{"formula": "NaLuSe2", "sg": "P6_3/mmc", "xc": "r2SCAN meta-GGA", "net moment [μB per atom]": 0.00}
{"formula": "Mg3Cr2N6", "sg": "P1", "xc": "r2SCAN meta-GGA", "net moment [μB per atom]": 0.00}
{"formula": "Li3SiBO5", "sg": "P2_1", "xc": "r2SCAN meta-GGA", "net moment [μB per atom]": 0.00}
{"formula": "bromine(V) oxide (Br2O5)", "sg": "P2_1/c", "xc": "r2SCAN+rVV10", "net moment [μB per atom]": 0.00}
{"formula": "manganese(III) oxide hydroxide (MnO(OH))", "sg": "Pc", "xc": "r2SCAN+U", "net moment [μB per atom]": 1.00}
{"formula": "TlMnF4", "sg": "C2/c", "xc": "r2SCAN+rVV10", "remark": "the magnetic order is undecided", "net moment [μB per atom]": 0.67}
{"formula": "HfIrBe", "sg": "Pnma", "xc": "DFT (PBE)", "net moment [μB per atom]": 0.00}
{"formula": "GdYB4C4", "sg": "I422", "xc": "r2SCAN meta-GGA", "net moment [μB per atom]": 0.71}
{"formula": "PtAl2I2", "sg": "P-3m1", "xc": "r2SCAN+rVV10", "net moment [μB per atom]": 0.00}
{"formula": "BiGeSbO6", "sg": "P312", "xc": "HSE06 hybrid DFT", "net moment [μB per atom]": 0.00}
{"formula": "sodium hexafluorozirconate(IV) (Na2ZrF6)", "sg": "P4_2/mnm", "xc": "DFT (PBE)", "net moment [μB per atom]": 0.00}
{"formula": "m-gallium monotelluride", "xc": "DFT (PBE)", "net moment [μB per atom]": 0.00}
{"formula": "SrMgAu2", "sg": "Fm-3m", "xc": "DFT (PBE)", "net moment [μB per atom]": 0.00}
{"formula": "KYb3N", "sg": "P6_3/mmc", "xc": "r2SCAN meta-GGA", "net moment [μB per atom]": 0.04}
{"formula": "CdIn2Cl4", "sg": "I4/mmm", "xc": "r2SCAN+rVV10", "net moment [μB per atom]": 0.00}
{"formula": "LiZr2Si2", "sg": "P4/mbm", "xc": "DFT (PBE)", "net moment [μB per atom]": 0.00}